First-principles data

Crystal; Space group; measured; Theory; Formation energy [eV per atom]
Bi2S2IBr; Pmc21; -; rev-vdW-DF2; -0.52
Zn2AlTaN4; I-4; -; r²SCAN; -0.92
Sr2ScAsS2; I4/mmm; -; r²SCAN; -2.03
ThOBr2; P21/m; ThOBr2 (phase not stated): formation enthalpy -283 kcal/mol (single crystal, 298 K); r²SCAN; -2.86
CsGa(SeO3)2; R-3m; -; r²SCAN; -1.41
wurtzite-kesterite Cu2ZnGeO4; -; -; r²SCAN; -1.16
Sr2ZrO4; Pbca; -; r²SCAN; -3.40
LiRhF4; P2/c; -; r²SCAN; -2.25
NbP3; Pnma; -; r²SCAN; -0.38
EuTaN2; R-3m; -; r²SCAN; -1.39
LuPb2; P6222; -; r²SCAN; -0.27
Cs3Rh6Bi2As4; I4/mmm; -; r²SCAN; -0.60
Tl6O2Se; P31m; -; r2SCAN+rVV10; -0.56
BeZnSn2Sb4; I-42m; -; r²SCAN; -0.07
ZrAs; Fm-3m; -; r2SCAN+rVV10; -1.29
MgGa8; I4/mmm; -; r²SCAN; 0.07